Calculated properties

[DFT-r2SCAN] monoclinic HfO2 (P21/c), Nb on Hf's site next to interstitial H, net spin 1 μB at charge -1 and 2 μB at charge -2, in a metastable form at charge -1 (remark: the pair isn't bound at some charges; such barriers missed their lab check, and real ones can be far lower): classical barrier for electron capture at charge state -1 (configuration-coordinate diagram) = 0.02 eV, non-radiative electron-capture barrier by Marcus theory, starting from charge state -1 = 0.02 eV
[HISS] zinc-blende GaAs (F-43m), O on As's site next to a vacancy of As, net spin 0 μB at charge +2 and 1 μB at charge +1, in a metastable form at charge +2 (remark: one charge is never the lowest (negative U); from an extrapolated curve; such barriers missed their lab check, and real ones can be far lower): classical activation energy for hole capture at charge +1, from the CC diagram = 0.01 eV
[DFT-HSE06] monoclinic ZrO2 (P21/c), Y on Zr's site, net spin 2 μB at charge +1 and 1 μB at charge 0, in a metastable form at charge +1 (remark: the same atoms are lower as another defect; the host also self-traps holes; from an extrapolated curve; such barriers missed their lab check, and real ones can be far lower): classical activation energy for hole capture at charge 0, from the CC diagram = 0.16 eV, hole capture barrier from Marcus theory (initial charge state 0) = 0.17 eV
[DFT-r2SCAN] bixbyite indium(III) oxide, Te-on-O substitution, net spin 0 μB at charge +4 and 1 μB at charge +3 (remark: it has rearranged away from the named sites; one charge is never the lowest (negative U); the host also self-traps holes; such barriers missed their lab check, and real ones can be far lower): classical activation energy for hole capture at charge +3, from the CC diagram = 0.00 eV
[HISS] ordered Hf₀.₅Zr₀.₅O₂ (Pc), Ge-on-Hf substitution, net spin 1 μB at charge -1 and 0 μB at charge -2 (remark: one charge is never the lowest (negative U); the host also self-traps holes; such barriers missed their lab check, and real ones can be far lower): classical activation energy for hole capture at charge -2, from the CC diagram = 1.85 eV, hole capture barrier from Marcus theory (initial charge state -2) = 1.48 eV